| crystal | system | theory | remark | interfacial Sc–Ta contact density (Sc in the film, Ta in the electrode) [per nm²] | shortest contact distance between film Sc and electrode Ta atoms [angstrom] | average Sc(film)–Ta(electrode) bond length [angstrom] |
|---|---|---|---|---|---|---|
| a shorted capacitor of wurtzite Al0.67Sc0.33N (0001) between Ta(110) electrodes | 8 cation planes thick, ordered alloy with zigzag chains of the rarer cation, bcc Ta strained to fit the film, single domain, at the interface that the polarization points away from | r²SCAN+rVV10 | not checked against measurements; the electrode is strained by up to 5.2%; an interface reacted | 13.3 | 2.85 | 3.18 |
| wurtzite-type Ga0.67Sc0.33N(0001) capacitor with Ta-terminated TaN(111) electrodes at zero bias | 8 cation planes thick, ordered alloy with zigzag chains of the rarer cation, rock-salt TaN strained to fit the film, single domain, at the interface that the polarization points toward | r²SCAN+rVV10 | not checked against measurements; the electrode is strained by up to 6.5%; an interface reacted; the film reconstructed here | 10.6 | 3.04 | 3.14 |
| wurtzite-type Al0.67Sc0.33N(0001) capacitor with Ta-terminated TaN(111) electrodes at zero bias | film thickness 8 cation layers, ordered zigzag chains of the minor cation, B1-TaN constrained to the film's in-plane lattice, abrupt junctions, one domain, polarization away from the junction considered | r²SCAN+rVV10 | not checked against measurements; the electrode is strained by up to 5.4% | 10.9 | 3.06 | 3.12 |